First-principles data

| Compound | Space group | Functional | 4d-projected local density of states at the Fermi level per eV per silver atom | 5s-projected local density of states at the Fermi level per eV per indium atom | 5p-projected local density of states at the Fermi level per eV per indium atom |
|---|---|---|---|---|---|
| Heusler LiAg2In | #225 | r2SCAN meta-GGA | 0.051 | 0.079 | 0.64 |